Calculated properties

| Formula | Space group | System | Functional | Remark | Result | lab value |
|---|---|---|---|---|---|---|
| GaBP2 | R3m | - | r²SCAN | - | cell parameter a 3.527 Å; unit-cell edge length c 17.61 Å; D_calc 3.741 g cm⁻³; avg. NN distance rNN 2.075 Å; shortest center-to-vertex distance in the Ga coordination polyhedron 2.251 Å; maximum first-shell bond length around gallium 2.337 Å | - |
| orthorhombic NiPdSi₂ | Pmn2₁, orthorhombic | -1% biaxial strain in the (010) plane | LDA | - | cell parameter a 3.357 Å; cell length b 5.380 Å; unit-cell edge length c 5.715 Å; D_calc 7.120 g cm⁻³; avg. NN distance rNN 2.311 Å; shortest center-to-vertex distance in the Pd coordination polyhedron 2.315 Å | - |
| rhombohedral Al₂LaO₆Y | R32, rhombohedral | - | GGA-PBE | - | formation energy from the elements -3.43 eV/atom | - |
| wurtzite GeSi | P6₃mc, hexagonal | - | GGA-PBEsol | - | bulk modulus B 82 GPa | - |
| rhombohedral ZnSiN₂ (zinc silicon nitride) | R3m, rhombohedral | - | GW (G0W0@PBE) | - | calculated minimum direct band gap 1.971 eV | - |
| GeRhSnTe₆V | - | 2D slab | PBEsol+U | doubtful | electron affinity (EA) 4.33 eV | - |
| AlIn5As6 | Cm | +2% uniaxial strain along [010], other dimensions held | PET-OMAD-S (machine-learned potential) | - | energy difference ΔE with respect to the unstrained lattice 3.160 meV per atom; uniaxial stress σ (positive in tension) 1.829 GPa | - |
| orthorhombic Cs₂Pt₃S₂Se₂ | Fmm2, orthorhombic | +3% uniaxial strain along [100], other dimensions held | LDA | - | calculated band gap Eg 1.38 eV | - |
| hexagonal N₃VZr₂ | P-6m2, hexagonal | - | PET-MAD-S 1.6 (machine-learned potential) | - | elastic tensor component C44 109.3 GPa | - |
| NbRh3 | Pm-3m | at 7.5 GPa | PET-OMat-S (machine-learned potential) | - | speed of sound (longitudinal, polycrystalline) 6.421 km s⁻¹; polycrystalline shear wave velocity 3.618 km s⁻¹; Debye temperature from elastic constants 492.8 K | - |
| orthorhombic Cd₂MgS₂Se₂Zn | Fmm2, orthorhombic | -2.4% uniaxial strain along [010] | PBE0@PBE | - | calculated band gap Eg 2.89 eV | - |
| sphalerite (zinc(II) sulfide) | - | - | HSE | - | calculated band gap Eg 3.49 eV | band gap = 3.7 eV (zinc blende) |